Simulation summary

Compound & Space group & Case & Method & Remark & Result & experiment \\
\hline
tetragonal TiMo$_{5}$Al$_{2}$ & P$\bar{4}$m2, #115 & germanium on the aluminum site (GeAl), 1 in 8 & HSE06 & doubtful: it includes the strain energy of another functional's geometry & substitution energy -0.34 eV & - \\
Sc4SiAsS2 & P2/m & - & LDA & - & density of states within about 0.4 eV of the Fermi level 0.297 states/eV per atom & - \\
coesite (SiO$_{2}$) & - & - & LDA & doubtful: it includes the strain energy of another functional's geometry & formation energy -3.04 eV/atom & formation enthalpy -906 kJ/mol (coesite) \\
tetragonal Ti$_{3}$Pd$_{4}$ & I4/mmm, #139 & - & r²SCAN & - & lattice constant a 3.242 Å; lattice constant c 20.67 Å; density 8.704 g/cm³; mean distance to the nearest neighbour 2.632 Å; shortest distance between two atoms 2.603 Å & - \\
tetragonal ZrOTe & P4/nmm, #129 & ultrathin sheet, 1 layer & HISS+SOC & - & electron effective mass 1.09 m_e & - \\
monoclinic MgZn$_{2}$S$_{2}$Se & Cm, #8 & tellurium on the sulfur site (TeS) (next to 1 Mg and 3 Zn), 1 in 12 & r²SCAN & - & lattice constant a 13.14 Å; lattice constant b 3.970 Å; lattice constant c 5.629 Å; mean distance from the doped site to its 4 nearest neighbours 2.622 Å; change in volume per atom 2.237 % & - \\
orthorhombic MgPt$_{7}$Ge$_{2}$Bi$_{2}$ & Fmmm, #69 & antimony on the germanium site (SbGe), 1 in 4 & PBEsol & - & density of states within about 0.4 eV of the Fermi level 0.526 states/eV per atom & - \\
orthorhombic TiNi$_{2}$Cu(100) surface & Pmmn, #59 & 4.2 Å film & r²SCAN & - & work function 4.55 eV & - \\